Computed values

TmAuSn (F-43m) was studied in LDA+U, where its density of states within about 0.2 eV of the Fermi level equals 3.005 states/eV per atom, its mean Fermi velocity equals 0.754 10⁵ m/s, its spin polarisation near the Fermi level equals -87.88 % and its largest spin moment on one atom equals 1.500 μB.

La2Rh3GaSi4 (P-4m2) was studied in hybrid DFT (HSE06), where its density of states within about 0.4 eV of the Fermi level equals 0.427 states/eV per atom.

Within r2SCAN+SOC, Al substituting for Pt in PtSi2 (Fm-3m) (1 in 16) is found to have a density of states within about 0.4 eV of the Fermi level of 0.261 states/eV per atom.

HfPt3Se5Te3 (P3m1) was studied in HSE06+D3(BJ), where its density of states within about 0.4 eV of the Fermi level equals 0.207 states/eV per atom.

Within PET-OMat-S (machine-learned potential), copper gallium ditelluride(11-20) surface (P3m1) (4.2 Å thick film) is found to have a surface energy of 0.2 J/m².

Within DFT (LDA), Zn3Se2Te(100) surface (I-4m2) (4.1 Å thick film) is found to have an ionization potential of 5.5 eV.

Within DFT (r2SCAN), a neutral He interstitial in Hf4GePN2 (P-6m2) (32-atom cell) is found to have a density of states within about 0.4 eV of the Fermi level of 0.297 states/eV per atom.

Within mBEEF, ordered Bi2Se0.5Te2.5(010) surface (C2/m) (8.7 Å thick film) (remark: doubtful: it includes the strain energy of another functional's geometry) is found to have a surface energy of 0.2 J/m².

Within PET-OMat-S+D3(BJ) (machine-learned potential), Cd substituting for Sb (site 4 of 6) in BiInSb6Te12 (P1) (1 in 12) is found to have a substitution energy of -0.2 eV.

SrAuAg2 (R3m) was studied in hybrid DFT (HSE06), where its computed band gap equals 0.0 eV.

Within DFT (PBEsol), Mg3WN3 (Cmcm) (remark: without LO-TO splitting) is found to have a top optical phonon of 797 cm⁻¹.

Within DFT (PBEsol), K2H2SeS (P1) is found to have a volume of 33 Å³ per atom.

A neutral Pt vacancy defect in Ta2PtAl3 (R-3m) (24 atoms/cell) was studied in DFT (PBEsol), where its density of states within about 0.4 eV of the Fermi level equals 0.521 states/eV per atom.

P substituting for Se (4-fold site) in PbCd3Se2Te2 (Cm) (1 in 8) was studied in r2SCAN+rVV10 (remark: doubtful), where its net spin moment of the cell equals 0.333 μB and its largest spin moment on one atom equals 0.072 μB.

Within DFT (r2SCAN), Cs3K3TeS2Se3 (R3) is found to have a mean electron mass of 0.45 electron masses.

CaMg5Ag2 (Immm) was studied in mBEEF, where its density of states within about 0.2 eV of the Fermi level equals 0.469 states/eV per atom.

Within HSEsol, Ti3Ru2Fe (P4/mmm) (remark: doubtful: the average over energy may be far from the value at the Fermi level itself, and can even change the other way) is found to have a density of states within about 0.4 eV of the Fermi level of 0.158 states/eV per atom.

Pd substituting for Ru in YRuIrSi2 (I-4m2) (20% Pd) was studied in DFT (r2SCAN), where its lattice constant a equals 4.096 Å, its lattice constant c equals 9.815 Å, its mean distance from the doped site to its 4 nearest neighbours equals 2.459 Å and its change in volume per atom equals 0.102 %.

A Br atom occupying an O lattice site (site 4 of 5) in lanthanum monosilicate (P2_1/c) (1 out of 40) was studied in r2SCAN+D4, where its computed widest gap near the Fermi level equals 4.467 eV and its computed gap between filled and empty levels equals 0.474 eV. When La2SiO5 (P21/c) is measured, the optical gap is 4.94 eV (undoped, indirect Tauc plot, diffuse reflectance).

The (001) surface of Rh2B (Pnnm) (6.3 Å film) was studied in DFT (PBEsol), where its surface energy equals 2.9 J/m².

Ba2NiF6 (P-3m1) was studied in SOGGA, where its largest spin moment on one atom equals 1.654 μB. Experiment gives Ba2NiF6 (tetragonal, I4/mmm) an ordered moment of 1.9 μB (for Ni, 4.2 K).

A neutral As vacancy defect in K2LiAs (Cmcm) (32-atom cell, μi = μi(pure element)) was studied in DFT (PBEsol) (remark: doubtful), where its defect formation energy equals 2.9 eV.

Neutral Pt on the Y site in YRhPt2 (P4/mmm) (32-atom cell, μi = μi(pure element)) was studied in DFT (PBEsol), where its defect formation energy equals 3.6 eV.

Within r2SCAN+SOC, a neutral Ta vacancy defect (site 2 of 3) in ordered Ta1.5Nb0.5WRu (Pmm2) (32 atoms/cell) is found to have a density of states within about 0.4 eV of the Fermi level of 0.535 states/eV per atom.